First-principles data

MgZn3O4 (space group Amm2), -2.4% uniaxial strain along [010] by DFT (PBEsol) → longest distance from O to its first shell of neighbours 1.980 Å, mean transverse strain 0.854 %
lithium gallate (LiGaO$_{2}$) (space group #33), -0.5% axial strain in the [010] direction by DFT (PBEsol) → longest distance from O to its first shell of neighbours 1.982 Å, mean transverse strain 0.148 %
tantala (Ta$_{2}$O$_{5}$) (space group #65), under biaxial strain of -0.5% in the (100) plane by DFT (r2SCAN) → longest distance from O to its first shell of neighbours 2.198 Å, strain normal to the (100) plane 0.347 %
scandium tantalate (ScTaO$_{4}$) (space group #36), under biaxial strain of +1.6% in the (100) plane by DFT (PBE) → longest distance from O to its first shell of neighbours 2.279 Å, strain normal to the (100) plane -1.037 %
Ta$_{2}$NbAsO$_{10}$ (space group #38) by DFT (PBE) → longest distance from O to its first shell of neighbours 2.002 Å
YScTa2O8 (space group P2), +1.5% biaxial strain in the (010) plane by DFT (r2SCAN) → longest distance from O to its first shell of neighbours 2.346 Å, strain normal to the (010) plane -1.405 %
sodium lanthanum titanate (NaLaTi$_{2}$O$_{6}$) (space group #25) by DFT-LDA → longest distance from O to its first shell of neighbours 2.004 Å
B-niobium(V) oxide (space group #15), +0.8% axial strain in the [010] direction by DFT (PBEsol) → longest distance from O to its first shell of neighbours 2.199 Å, mean transverse strain -0.207 %
Pb$_{2}$SbNbO$_{6}$ (space group #38), under biaxial strain of +2% in the (010) plane by DFT (PBE) → longest distance from O to its first shell of neighbours 1.982 Å
chromium trioxide (CrO$_{3}$) (space group #40), under biaxial strain of -1.2% in the (001) plane by PBE+D3(BJ) → longest distance from O to its first shell of neighbours 1.753 Å, strain normal to the (001) plane 0.868 %
LaTa$_{3}$O$_{9}$ (space group #12), +2% axial strain in the [010] direction by DFT (PBEsol) → longest distance from O to its first shell of neighbours 2.069 Å, mean transverse strain -0.630 %
TiGeO$_{4}$ (space group #65), under biaxial strain of +1% in the (010) plane by DFT (PBEsol) → longest distance from O to its first shell of neighbours 1.985 Å, strain normal to the (010) plane -0.251 %
CuFeV$_{4}$O$_{12}$ (space group #2), -0.5% axial strain in the [100] direction by DFT-LDA → longest distance from O to its first shell of neighbours 2.004 Å, mean transverse strain 0.016 %
lithium manganese silicate (Li$_{2}$MnSiO$_{4}$) (space group #42), under biaxial strain of -0.5% in the (100) plane by DFT (PBEsol) → longest distance from O to its first shell of neighbours 1.651 Å, strain normal to the (100) plane 0.369 %
disilicon dinitride oxide (Si$_{2}$N$_{2}$O) (space group #36), under biaxial strain of +2% in the (100) plane by DFT (PBEsol) → longest distance from O to its first shell of neighbours 1.631 Å, strain normal to the (100) plane -0.926 %
orthorhombic chromium vanadate (space group #63), -1% axial strain in the [001] direction by DFT (PBE) → longest distance from O to its first shell of neighbours 2.006 Å, mean transverse strain 0.198 %
HfZr$_{3}$O$_{8}$ (space group #25), under biaxial strain of -2% in the (001) plane by DFT (PBEsol) → longest distance from O to its first shell of neighbours 2.619 Å, strain normal to the (001) plane 0.961 %
NbRu$_{3}$O$_{8}$ (space group #65), under biaxial strain of +1% in the (100) plane by DFT (PBE) → longest distance from O to its first shell of neighbours 2.062 Å, strain normal to the (100) plane -0.501 %
TiSiO4 (space group P2), +1.6% uniaxial strain along [010] by DFT (PBEsol) → longest distance from O to its first shell of neighbours 1.815 Å, mean transverse strain -0.167 %
LiInOTe (space group #25) by DFT-LDA → longest distance from O to its first shell of neighbours 2.113 Å
AlTaO4 (space group C2/m), -1.5% biaxial strain in the (001) plane by DFT (PBE) → longest distance from O to its first shell of neighbours 2.171 Å, strain normal to the (001) plane 0.945 %
Sn$_{2}$GeSiO$_{8}$ (space group #35) by DFT (PBE) → longest distance from O to its first shell of neighbours 2.074 Å
Sn$_{3}$ZnO$_{4}$ (space group #25), under biaxial strain of -2.25% in the (001) plane by PBE+D3(BJ) → longest distance from O to its first shell of neighbours 2.227 Å, strain normal to the (001) plane 0.692 %
magnesium titanate (MgTiO$_{3}$) (space group #12), under biaxial strain of +1% in the (001) plane by DFT (r2SCAN) → longest distance from O to its first shell of neighbours 2.319 Å, strain normal to the (001) plane -0.794 %